crystal; system; method; remark; result
amorphous InGaZnO_x (In/Ga/Zn molar ratio 1/1/4); "Ga atom (bonded to 4 O; 3.86 Å from the defect) at an O vacancy (charge 0; the missing O was bonded to 4 Zn; nearest metals Zn at 1.6 Å, Zn at 1.9 Å, Zn at 1.9 Å, Zn at 3.0 Å and In at 3.6 Å)"; LAK on r2SCAN geometries; "such values missed their lab check; a learned potential made the glass"; quadrupole coupling C_Q of ⁷¹Ga 15.5 MHz
amorphous In-Ga oxide (In:Ga = 2:1); Ga atom (bonded to 4 O at 1.82 to 1.86 Å), defect-free, quenched sample 8; r2SCAN with semicore states; "such values missed their lab check; a learned potential made the glass"; quadrupole coupling C_Q of ⁷¹Ga 17.3 MHz
amorphous In-Ga-Zn oxide (In:Ga:Zn = 1:4:1); Ga atom (bonded to 4 O at 1.80 to 1.88 Å), defect-free, quenched sample 6; r2SCAN with semicore states; "such values missed their lab check; a learned potential made the glass"; quadrupole coupling C_Q of ⁷¹Ga -19.7 MHz
amorphous InGaZnO₄ with a low mass density of 5.53 g cm⁻³; "Ga atom (bonded to 4 O; 3.97 Å from the defect) at an O vacancy holding one H (charge -1; as H on metal; the missing O was bonded to 1 Ga and 2 Zn; nearest metals Zn at 1.2 Å, Zn at 1.8 Å, Ga at 1.9 Å, Zn at 3.3 Å and Ga at 3.8 Å)"; HSE06 on r2SCAN geometries; "such values missed their lab check; a learned potential made the glass; it may ionize in a larger cell; metals trap two of the electrons, and in HSE06 such forms are almost never as stable as charge +1"; quadrupole coupling C_Q of ⁷¹Ga -17.0 MHz
indium gallium oxide (amorphous, 1 In per 2 Ga); Ga atom (bonded to 4 O at 1.85 to 1.89 Å), defect-free quenched configuration #5; r2SCAN with semicore states; "such values missed their lab check; a learned potential made the glass"; quadrupole coupling C_Q of ⁷¹Ga 13.3 MHz
gallium zinc oxide (amorphous, 1 Ga per 2 Zn); Ga atom (bonded to 4 O at 1.80 to 1.85 Å), defect-free quenched configuration #7; LAK on r2SCAN geometries; "such values missed their lab check; a learned potential made the glass"; quadrupole coupling C_Q of ⁷¹Ga 17.3 MHz
indium gallium oxide (amorphous, 1 In per 5 Ga); "Ga atom (bonded to 5 O; 3.50 Å from the defect) at an O vacancy with two H 4.2 and 7.2 Å away (charge +2; as one H on metal and a hydroxyl; the missing O was bonded to 3 Ga; the metals nearest to the vacant site are Ga at 1.9 Å, Ga at 2.2 Å, Ga at 2.3 Å, Ga at 3.0 Å and Ga at 3.0 Å)"; LAK on r2SCAN geometries; "such values missed their lab check; a learned potential made the glass"; quadrupole coupling C_Q of ⁷¹Ga 16.1 MHz
gallium zinc oxide (amorphous, 2 Ga per 1 Zn); "Ga atom (with a share of the trapped electrons; neighbours O at 1.90, 1.98, 2.03 and 2.18 Å; nearest metal Ga at 2.53 Å; 1.55 Å from the defect) at an O vacancy with one H 2.6 Å away (charge -1; as H on metal; the missing O was bonded to 3 Ga; the metals nearest to the vacant site are Ga at 1.4 Å, Ga at 1.6 Å, Ga at 2.2 Å, Ga at 3.4 Å and Zn at 3.4 Å)"; DFT (r2SCAN); "such values missed their lab check; a learned potential made the glass; metals trap two of the electrons"; "quadrupole coupling C_Q of ⁷¹Ga -17.8 MHz; field-gradient asymmetry η 0.49"
amorphous InGaZnO_x (In/Ga/Zn molar ratio 3/2/1); "Ga atom (bonded to 4 O; 3.05 Å from the defect) at interstitial H (charge -1; as H on metal; nearest metals In at 1.8 Å, Ga at 2.0 Å, Zn at 2.0 Å, Ga at 2.8 Å and Ga at 3.1 Å)"; LAK on r2SCAN geometries; "such values missed their lab check; a learned potential made the glass; usually not the lowest form at this charge; the sign means little, as η is near 1"; quadrupole coupling C_Q of ⁷¹Ga -19.7 MHz
gallium zinc oxide (amorphous, 5 Ga per 1 Zn); "Ga atom (bonded to 5 O; 3.99 Å from the defect) at an O vacancy (charge 0; the missing O was bonded to 3 Ga; nearest metals Ga at 1.6 Å, Ga at 1.7 Å, Ga at 2.1 Å, Zn at 2.8 Å and Ga at 3.0 Å)"; DFT (r2SCAN); "such values missed their lab check; a learned potential made the glass"; "quadrupole coupling C_Q of ⁷¹Ga -16.3 MHz; field-gradient asymmetry η 0.59"
gallium zinc oxide (amorphous, 1 Ga per 1 Zn); "Ga atom (bonded to 4 O; 3.82 Å from the defect) at interstitial H (charge +1; as a hydroxyl; nearest metals Zn at 2.3 Å, Ga at 2.6 Å, Ga at 2.6 Å, Zn at 2.6 Å and Zn at 2.7 Å)"; LAK on r2SCAN geometries; "such values missed their lab check; a learned potential made the glass"; quadrupole coupling C_Q of ⁷¹Ga -22.1 MHz
amorphous InGaZnO_x (In/Ga/Zn molar ratio 2/3/1); "Ga atom (neighbours O at 1.86, 1.91, 1.94 and 2.26 Å; H at 1.68 Å; nearest metal Zn at 3.02 Å; 1.68 Å from the defect) at an O vacancy with one H 5.5 Å away (charge +1; as H on metal; the missing O was bonded to 1 In and 2 Ga; the metals nearest to the vacant site are Ga at 1.8 Å, Ga at 2.1 Å, In at 2.3 Å, Ga at 2.8 Å and Ga at 3.3 Å)"; LAK on r2SCAN geometries; "such values missed their lab check; a learned potential made the glass"; "quadrupole coupling C_Q of ⁷¹Ga -24.4 MHz; field-gradient asymmetry η 0.51"
Ga₂O₃ in the amorphous phase; "Ga atom (neighbours O at 1.83, 1.84 and 1.92 Å; H at 1.60 Å; nearest metal Ga at 3.06 Å; 1.6 Å from the defect) at an O vacancy holding two H (charge +2; as one H on metal and a hydroxyl; the missing O was bonded to 3 Ga; nearest metals Ga at 1.9 Å, Ga at 2.3 Å, Ga at 2.5 Å, Ga at 2.7 Å and Ga at 2.9 Å)"; DFT (r2SCAN); "such values missed their lab check; a learned potential made the glass; the sign means little, as η is near 1"; "quadrupole coupling C_Q of ⁷¹Ga 22.5 MHz; field-gradient asymmetry η 0.96"
amorphous InGaZnO_x (In/Ga/Zn molar ratio 1/2/1); "Ga atom (bonded to 4 O; 3.84 Å from the defect) at interstitial H (charge +1; as a hydroxyl; nearest metals Zn at 2.4 Å, Ga at 2.5 Å, In at 2.7 Å, Zn at 2.8 Å and Zn at 2.9 Å)"; LAK on r2SCAN geometries; "such values missed their lab check; a learned potential made the glass"; quadrupole coupling C_Q of ⁷¹Ga 19.2 MHz
amorphous InGaZnO_x (In/Ga/Zn molar ratio 1/3/6); Ga atom (bonded to 4 O at 1.82 to 1.86 Å) (the higher in coupling of 2 such), defect-free quenched configuration #7; LAK on r2SCAN geometries; "such values missed their lab check; a learned potential made the glass"; quadrupole coupling C_Q of ⁷¹Ga 11.8 MHz